First-principles data

Na2CuP4O12 (space group C2/c) by r2SCAN+U -> Cu quadrupolar coupling magnitude 102 MHz, highest pure quadrupole resonance frequency of copper 51.2 MHz